Simulation summary

Formula; Symmetry; Case; Theory; Remark; Result
trigonal Ga6Au3Pd; P3m1; at 16 gigapascals; DFT (LDA); -; electronic density of states near the Fermi level (within about 0.2 eV) 0.270 states/eV per atom
monoclinic CoGdC2; Cc; -; rMS-RPBEl; -; "electronic density of states near the Fermi level (within about 0.2 eV) 0.265 states/eV per atom; degree of spin polarisation around EF 22.21 %; maximum atom-resolved spin moment 6.840 μ_B"
MnRuRhGa; R3m; -; hybrid DFT (HSE06); doubtful: it includes the strain energy of another functional's geometry; ΔEf -0.6 eV/atom
hexagonal Zr5Ge3; P63/mcm; at 6 gigapascals; DFT (r2SCAN); -; electronic density of states near the Fermi level (within about 0.4 eV) 0.467 states/eV per atom